First-principles data

Formula  Symmetry  System  Functional  Interstitial Li migration barrier along the lowest-energy path [eV]
monoclinic Bi$_{2}$(SeO$_{3}$)$_{2}$(SeO$_{4}$)  C2/c  ion: Li, by: interstitial, directions: 1  r2SCAN (on a learned potential's structures, which DFT didn't relax again where its forces were small, with any size correction from that potential's own relaxations)  0.519
orthorhombic LiCdVO$_{4}$  Cmcm  ion: Li, by: interstitial, directions: 1  r2SCAN+U (on a learned potential's structures, which DFT didn't relax again where its forces were small, with any size correction from that potential's own relaxations)  0.63
hexagonal Bi$_{2}$Ge$_{3}$O$_{9}$  P6$_{3}$/m  ion: Li, by: interstitial, directions: 1  r2SCAN (on a learned potential's structures, which DFT didn't relax again where its forces were small, with any size correction from that potential's own relaxations)  0.796
hexagonal NaTaO$_{2}$  P6$_{3}$/mmc  ion: Li, by: interstitial, directions: 1  r2SCAN (on a learned potential's structures, which DFT didn't relax again where its forces were small, with any size correction from that potential's own relaxations)  0.72
Ni-diopside (CaNiSi$_{2}$O$_{6}$)  -  ion: Li, by: interstitial, directions: 1  r2SCAN (on a learned potential's structures, which DFT didn't relax again where its forces were small, with any size correction from that potential's own relaxations)  0.58
wurtsalt ZnZrN2  P3m1  ion: Li, by: interstitial, directions: 1  r2SCAN (on a learned potential's structures, which DFT didn't relax again where its forces were small, with any size correction from that potential's own relaxations)  0.95
hexagonal Ca$_{3}$SbBO$_{3}$  P6$_{3}$/mmc  ion: Li, by: interstitial, directions: 1  r2SCAN (on a learned potential's structures, which DFT didn't relax again where its forces were small, with any size correction from that potential's own relaxations)  1.26